Pb$_{2}$S$_{3}$Zn (P3m1, No. 156) was studied in MS2, where its calculated minimum vertical band gap equals 1.677 eV.

Within PBE, SiWS5 (I4mm) is found to have a D(E) averaged from about 0.2 eV below to about 0.2 eV above E$_{F}$ of 0.453 states/eV per atom.

B2 RuTi (+2.4% strain along [110], no Poisson relaxation) was studied in PET-OMat-S (machine-learned potential) (remark: without LO-TO splitting), where its maximum zone-center phonon frequency (no LO-TO splitting) equals 206 cm^-1.

KS$_{2}$Y (R-3m, No. 166) (under biaxial strain of +1.5% in the (0001) plane) was studied in PBE, where its ε$_{zz}$ (z normal to the (0001) plane) equals -0.931 %.